Q: What does r2SCAN+rVV10 give for the (11-20) surface plane of trigonal RuCo2Ag (space group P3m1) (6.6-Å-thick slab)?
A: The magnetic moment per atom is 1.2 μB per atom.

Task: estimate the hybrid DFT (HSE06) result for Si incorporated on the P sublattice in a sheet of RhPCl2 (1 out of 9).
Answer: total spin magnetic moment of the cell 1 μB

Task: estimate the BEEF-vdW result for hexagonal La3Ag2NiGa3 (space group P-62m).
Answer: E_f -0.5 eV per atom

Task: estimate the hybrid DFT (HSE06) result for the (100) surface of Fe5Co3 (space group I4/mmm) (4.0 Å film).
Answer: electronic DOS in a window of about ±0.2 eV centered on the Fermi energy 0.245 states/eV per atom and max. atomic spin moment ms 3.282 μB

Q: What does hybrid DFT (HSE06) give for the (010) surface plane of monoclinic AgCdAlTe3 (space group Cm) (6.6-Å-thick slab)?
A: The ionisation energy is 5.7 eV.

Task: estimate the DFT (r2SCAN) result for monoclinic ScAs3S6 (space group P2_1/m).
Answer: calculated widest band gap in the vicinity of the Fermi level 0.775 eV and calculated HOMO-LUMO energy gap ΔEHL 0.775 eV

Task: estimate the r2SCAN+SOC result for Sc incorporated on the Hf sublattice in trigonal HfNiAuAl (space group P-3m1) (1 out of 8).
Answer: electronic DOS in a window of about ±0.4 eV centered on the Fermi energy 0.392 states/eV per atom

Q: What does DFT-PBEsol give for the (0001) surface plane of ilmenite CoTiO3 (13.8-Å-thick slab)?
A: The E_surf is 0.9 J/m2.